DFT results

tetragonal Ta6RhSb (P-4m2); LAK; density of states within about 0.4 eV of the Fermi level 0.650 states/eV per atom
TaCu2Al (P4mm), neutral Al-on-Ta antisite, 32-atom cell; r2SCAN; density of states within about 0.4 eV of the Fermi level 0.381 states/eV per atom